Computed values

We ran PBE0-D3(BJ)/SMD//B3LYP-D4 on the aqueous cleavage of the Si-C bond of Si(OH)2-CH2 in the ring Si(OH)2CH2(SiH2CH2) (a cluster model of SiC or SiCO) by F⁻ (3 additional explicit water molecules, 1 M etchant, associative mechanism) (remark: this method missed its lab check; the change with temperature is unreliable) and found that its log10 k (Eyring, per bond, k in s⁻¹, 80 °C, 1 M etchant) is 0.2.